Calculated properties

- ilmenite (FeTiO3), using the r2SCAN+U-optimized structure: PBEsol with its own U and V spin contribution to the Fe magnetic moment 3.41 Bohr magnetons [expt.: ordered moment = 4 μB (for Fe, approximate, neutron diffraction)]
- MgFe2O4 [Imma]: LDA spin contribution to the Fe magnetic moment 3.01 Bohr magnetons [expt.: MgFe2O4 (spinel, Fd-3m): ordered moment = 2.48 μB (for Fe, Fe3+ on octahedral B site, 14 mol% Mg on A sites, neutron diffraction)]